Calculated properties

Formula & Symmetry & Case & Theory & Remark & Result \\
\hline
La14YAl & P4/mmm, #123 & neutral Al antisite on the La site (Al_La) (site 1 of 5), 32 atoms/cell & PBEsol & - & density of states within about 0.4 eV of the Fermi level 1.407 states/eV per atom \\
Hg2Mo2NiIr3 & I4mm, #107 & - & r2SCAN & - & density of states within about 0.4 eV of the Fermi level 0.568 states/eV per atom; shear modulus (Hill average) 80.39 GPa; Young's modulus (Hill average) 213.9 GPa; energy of mixing from HgMoIr2 and HgMoNi2 in the P4/mmm structure -2.528 meV/atom; Poisson's ratio (Hill average) 0.331; longitudinal speed of sound in a polycrystal 4.400 km/s \\
Ti2Co2NiSi4 & P-3m1 & - & PBEsol & - & density of states within about 0.2 eV of the Fermi level 0.514 states/eV per atom \\
MgPbF6 & R-3 & In substituting for Pb, 1 in 4 & LDA & doubtful: it includes the strain energy of another functional's geometry & substitution energy 0.4 eV \\
K2Mn3S4 & P2/c, #13 & neutral K vacancy (V_K) (site 2 of 2), 36 atoms/cell & r²SCAN+rVV10 & not the ground state & net spin moment of the cell 59 μB; largest spin moment on one atom 4.339 μB \\
NiZnAs & F-43m, #216 & neutral As antisite on the Ni site (As_Ni), 24-atom host supercell, chemical potentials taken from the elemental phases & mBEEF & doubtful: it includes the strain energy of another functional's geometry & defect formation energy 1.7 eV \\
TcP3(010) surface & Pnma, #62 & 7.7 Å thin film & LDA & - & work function 4.7 eV \\
Ti4Ir3(001) surface & P-1, #2 & 11.7 Å thin film & r2SCAN & - & surface energy 2.1 J/m2 \\
Sn2Si5 & P1, #1 & Al-on-Si substitution (Al_Si) (site 10 of 10), 1-in-20 replacement & HSE06 & - & substitution energy 0.3 eV \\
Ba2La2NiTe2O12 & R-3, #148 & - & BEEF-vdW & - & largest spin moment on one atom 1.573 μB \\
titanium dichloride & Fmm2, #42 & two-dimensional crystal, 2L & MACE-MPA-0+D3(BJ) (machine-learned potential) & - & cleavage energy 0.4 J/m2 \\
RuNi8 & I4/mmm & - & r2SCAN & - & lattice constant a 7.475 Å; lattice constant c 3.540 Å \\
strontium pyrotantalate(110) surface & C2/m, #12 & 5.6 Å thin film & MACE-MPA-0 (machine-learned potential) & - & surface energy 0.6 J/m2 \\
Sb3TeSe & P2/m & - & r2SCAN & - & density of states within about 0.4 eV of the Fermi level 0.420 states/eV per atom; energy of mixing from Sb3Te2 and Sb3Se2 in the R-3m structure 2.076 meV/atom \\
CdI2-type SiS2 & P-3m1 & sheet, 3 layers & LDA & - & computed band gap 1.2 eV \\
PdSeS & P2_13, #198 & - & MACE-MPA-0 (machine-learned potential) & - & energy of formation -0.2 eV/atom \\